Calculated properties

r²SCAN+rVV10 predicts that one Cl2 molecule in Si₂₂C₂₂O₃₃H₆₆ supercell representing low-k OSG (SiCOH) with one terminal methyl per Si (transition-state structure in one cell's limiting constriction, whose centre lies 1.17 Å from the nearest atom of the undistorted network, shortest contact 2.51 Å from guest Cl to host H) (remark: the glass is a bond-switching model; for the intact gas, which may also react with the glass; one of the path's saddles is unconfirmed, so the barrier may be too low; the top is approximate, as no saddle converged) has an overall charge on the molecule by Bader partitioning of -0.03 e, a bond length r of the molecule of 1.989 angstrom, a maximum host-atom displacement of 2.39 angstrom and a glass strain energy of 0.72 eV.
r²SCAN+rVV10 predicts that one triplet O2 molecule in As₂Se₃ glass (transition-state structure in one cell's limiting constriction, whose centre lies 2.22 Å from the nearest atom of the undistorted network, shortest contact 2.83 Å from guest O to host As) (remark: a learned potential made the glass; the search can miss sites where the gas takes an electron or reacts; what the saddle joins is unconfirmed; one of the path's saddles is unconfirmed, so the barrier may be too low; the top is approximate, as no saddle converged) has an overall charge on the molecule by Bader partitioning of -0.20 e, a fraction of the free-molecule spin retained on the molecule of 0.92, a bond length r of the molecule of 1.240 angstrom, a maximum host-atom displacement of 1.17 angstrom and a glass strain energy of 0.47 eV.
r²SCAN+rVV10 gives one H2O molecule in TiSi₂O₆ glass (at one cell's bottleneck, in a ring of 3 Ti, 6 Si and 9 O atoms, centred 2.05 Å from the nearest atom of the undisturbed glass, closest contact H to O 1.85 Å, at the transition state) (remark: a learned potential made the glass; bonds of the glass change; a lower path may be missing) an overall charge on the molecule by Bader partitioning of 0.00 e, a length of the molecule's longest bond of 0.968 angstrom, a maximum host-atom displacement of 0.79 angstrom and a glass strain energy of 0.46 eV.
r²SCAN+rVV10 predicts that one N2 molecule in Y₂O₃ glass (energetically preferred site in one glass model, centered 1.99 Å from the nearest atom of the unperturbed network, closest approach N–Y at 2.56 Å, guest at rest) (remark: a learned potential made the glass; bonds of the glass change) has an overall charge on the molecule by Bader partitioning of -0.17 e, a bond length r of the molecule of 1.118 angstrom, a maximum host-atom displacement of 1.22 angstrom, a glass strain energy of 0.26 eV and a strain energy not recovered on removing the gas of 0.19 eV.
r²SCAN+rVV10 predicts that one HF molecule in x = 1.75 composition of a-SiOₓ modeled by Si₄₀O₇₀ (energetically preferred site in one glass model, centered 2.74 Å from the nearest atom of the unperturbed network, closest approach H–O at 1.77 Å, guest at rest) (remark: the glass is a bond-switching model) has an overall charge on the molecule by Bader partitioning of -0.04 e, a bond length r of the molecule of 0.950 angstrom, a maximum host-atom displacement of 0.11 angstrom and a glass strain energy of 0.07 eV.